When the (001) face of Al27 As18 Cu8 Se18 Tl1 (space group P-4m2, No. 115) is calculated with r2SCAN, the γ_surf is 0.47 J m⁻². We ran r²SCAN+rVV10 on the (021) face of Cu1 In2 Sc1 (space group Cmcm, No. 63) and found that its γ_surf is 1.12 J m⁻². When the (0001) face of Mg1 N1 Sc2 (space group P63/mmc, No. 194) is calculated with r2SCAN, the γ_surf is 1.10 J m⁻². When the (311) face of B2 Ge1 Ir5 Sc2 (space group P4/mbm, No. 127) is calculated with r2SCAN, the γ_surf is 1.98 J m⁻². We ran r2SCAN on the (11-20) surface of Li2Ta4O11 (space group R-3c) and found that its γ_surf is 1.10 J m⁻². When the (02-21) face of Ga2 I6 Zr1 (space group R-3, No. 148) is calculated with r²SCAN+D4, the γ_surf is 0.16 J m⁻². When the (101) face of Ge1 Ir2 Y2 (space group Immm, No. 71) is calculated with r2SCAN, the γ_surf is 1.37 J m⁻². We ran r2SCAN on the (101) face of Ni1 P1 Rh1 (space group P4/nmm, No. 129) (without spin polarization) and found that its γ_surf is 1.81 J m⁻². When the (100) surface of Ag16Mg7SnGe8O32 (space group I-4) is calculated with r2SCAN, the γ_surf is 0.92 J m⁻². We ran r2SCAN on the (012) face of Ge1 Hf1 Rh1 (space group Pnma, No. 62) and found that its γ_surf is 2.02 J m⁻². When the (101) surface of YCoGe (space group Pnma) is calculated with r2SCAN, the γ_surf is 1.13 J m⁻². We ran r2SCAN on the (001) surface of BaTeO4 (space group P21/c) and found that its γ_surf is 0.50 J m⁻². We ran r2SCAN on the (021) face of Ag8 In7 Se8 Tc1 Te8 (space group C2, No. 5) (remark: may be polar) and found that its γ_surf is 0.33 J m⁻². When the (0001) face of Ge1 O6 Sr1 Te1 (space group P312, No. 149) is calculated with r²SCAN+rVV10, the γ_surf is 1.19 J m⁻². We ran r2SCAN on the (102) face of Ba1 Bi2 Zn1 (space group I4/mmm, No. 139) and found that its γ_surf is 0.44 J m⁻². We ran r²SCAN+rVV10 on the (110) face of chalcopyrite CuAlS2 (space group I-42d, No. 122) and found that its γ_surf is 0.78 J m⁻². When the (111) face of Ag1 Si3 Tb2 (space group Fmmm, No. 69) is calculated with r2SCAN, the γ_surf is 1.11 J m⁻². When the (11-20) surface of Pd12Cu6Sb (space group R-3) is calculated with r2SCAN, the γ_surf is 1.55 J m⁻². We ran r2SCAN on the (001) surface of Pt4AlGe3 (space group Cm) and found that its γ_surf is 1.13 J m⁻². When the (100) face of Ni1 Sc1 Zn1 (space group Pnma, No. 62) (without spin polarization) is calculated with r²SCAN+rVV10, the γ_surf is 1.91 J m⁻². When the (21-31) surface of C40 NbSi2 (space group P6422) is calculated with r2SCAN, the γ_surf is 2.18 J m⁻². When the (01-11) face of Sn1 Te2 (space group P-3m1, No. 164) is calculated with r²SCAN+rVV10, the γ_surf is 0.34 J m⁻². When the (001) face of Ca7 Ge1 O48 Ru16 (space group Cm, No. 8) is calculated with PBEsol (remark: may be polar), the γ_surf is 0.53 J m⁻². When the (102) face of Be1 Co1 Ta4 (space group P4/mcc, No. 124) (without spin polarization) is calculated with r2SCAN, the γ_surf is 3.11 J m⁻².